Calculations on a Ga atom (bonded to 4 O; 3.76 Å from the defect) at an O vacancy (charge +2; the missing O was bonded to 2 Ga and 1 Zn; nearest metals Zn at 1.9 Å, Ga at 1.9 Å, Ga at 3.0 Å, Zn at 3.3 Å and Ga at 3.5 Å) in non-crystalline Ga-Zn oxide of metal composition Ga:Zn = 2:1 with DFT-r2SCAN (remark: such values missed their lab check; a learned potential made the glass) yield a quadrupole coupling C_Q of ⁷¹Ga of -15.7 MHz and a field-gradient asymmetry η of 0.31.
Calculations on the In-Zr pair (InHf–ZrHf) in baddeleyite-type HfO2 (charge +1, spin 1, about C1 symmetry, nucleus: O with 2 Hf at 2.07 to 2.11 Å and 1 O at 2.32 Å, 2.98 Å from the atom with the most spin) with PBEsol on HSE06 geometries yield an isotropic ¹⁷O hyperfine coupling a of -13.3 MHz, an axial ¹⁷O hyperfine coupling b (A∥ = a + 2b) of -36.2 MHz, a quadrupole coupling eQVzz/h of ¹⁷O of -8.15 MHz and a net spin on the atom (in its Voronoi cell) of 0.511 electrons.
With rev-vdW-DF2, we obtain for the band of the C-C stretch of CH bonded to two C and Ru (the lower in wavenumber of 2 such; one mode per cell) at the reacting site before the step O-H* + O-Ru(C5H5)* → (O)2Ru* + CpH (earlier: RuCp2 binds at O-H and loses Cp as CpH) on amorphous SiO2 with a surface OH density of 4.1 nm⁻² (1.5 nm² cell) (remark: one small patch, and a learned potential made the glass) a mean length of the stretching bonds of 1.441 Å.
Calculations on C on P's site at the In core of the 30° Shockley partial in InP [F-43m] (Burgers vector 1/6⟨112⟩, line along ⟨110⟩, glide plane (111), core structure: glide set, with its core atoms paired along the line, one defect per 16.7 Å of line) with dielectric-dependent r2SCAN hybrid on r2SCAN geometries (remark: the same calculation in r2SCAN missed its lab check in Si; includes the potential of a charged line, which depends on the cell) yield a binding energy to the dislocation (positive if they attract, Fermi level 65% of the way up the gap, charge +1 at the core and -1 in the bulk) of 0.42 eV.
Calculations on a Ge substitutional on B (GeB) in cubic AsB (net spin 0 μB at charge +1 and 1 μB at charge 0) with r2SCAN + one-dimensional multiphonon theory with HSE06 coupling (remark: one charge would lose its carrier to a band; other routes probably dominate; such values missed their lab check badly, and real capture can be far faster) yield a direct multiphonon capture cross-section at 300 K (electron capture at charge +1) of 1.6e-14 cm².
With RPBE, we obtain for interstitial N next to a vacancy of Al in Cu2Al3 [P-3m1] (vacancy on the 1a Al site) (remark: not checked against measurements; a lower pair with a displaced host atom isn't counted; only metastable, as the same atoms are lower as a pair) a formation energy relative to that of N's most stable site (extreme Cu-rich limit, where a native defect costs no energy) of 0.99 eV, a formation energy relative to that of N's most stable site (extreme Al-rich limit, where a native defect costs no energy) of 1.47 eV and a formation energy relative to that of N's most stable site (chemical potentials midway between their two extremes) of 1.20 eV.
Calculations on a primary knock-on antimony atom in Sb2Te3 (tetradymite structure, bonded to 6 Te, 140-atom cell at 0 K, at r2SCAN+rVV10's lattice, kicked about 3° off [11-20], 43° from pointing at a bonded neighbour, on a line that passes 0.2 Å from the Sb atom 4.3 Å ahead) with r2SCAN molecular dynamics (remark: not checked against measurements; from the kinematics of one head-on collision with a free atom) yield a minimum H ion energy to give the threshold recoil (for any lasting damage) of 222 eV, a minimum He ion energy to give the threshold recoil (for any lasting damage) of 58.7 eV, a minimum B ion energy to give the threshold recoil (for any lasting damage) of 24.2 eV, a minimum F ion energy to give the threshold recoil (for any lasting damage) of 15.5 eV, a minimum Ar ion energy to give the threshold recoil (for any lasting damage) of 9.73 eV and a minimum As ion energy to give the threshold recoil (for any lasting damage) of 7.68 eV.
With collision-limit rate theory on PW6B95-D3(BJ)//ωB97X-D3(BJ), we obtain for the homogeneous gas reaction in which ScH2Br and SiH4 swap ligands to yield ScH3 and SiH3Br (remark: not checked against measurements; no saddle was found, and the real rate may be far lower) a log10 of an upper bound on the rate constant in cm³ molecule⁻¹ s⁻¹ (100 °C, high-pressure limit) of -30.5, a log10 of an upper bound on the rate constant in cm³ molecule⁻¹ s⁻¹ (200 °C, high-pressure limit) of -26.0, a log10 of an upper bound on the rate constant in cm³ molecule⁻¹ s⁻¹ (300 °C, high-pressure limit) of -23.1 and a log10 of an upper bound on the rate constant in cm³ molecule⁻¹ s⁻¹ (400 °C, high-pressure limit) of -21.0.